Calculated properties

| Compound | Space group | Theory | Energy of formation [eV per atom] | observed |
|---|---|---|---|---|
| KBa7Hf4Ta4O24 | P-43m | r2SCAN | -3.37 | - |
| CaLaAlTiO6 | R3 | r2SCAN | -3.52 | - |
| NiSiTe | P213 | r2SCAN+rVV10 | -0.11 | - |
| GaAsO4 | P21/c | r2SCAN | -1.62 | GaAsO4 (P3121): formation enthalpy = -240.6 kcal/mol (298 K) |
| Ga5V4O16(PO4)·H2O | P1 | r2SCAN | -2.17 | - |
| BiSbO4 | No. 52 | HSE06 | -1.34 | - |
| Sr4PtBO3N | No. 44 | r2SCAN+rVV10 | -2.02 | - |
| BaMg2Cu9 | No. 166 | r2SCAN | -0.03 | - |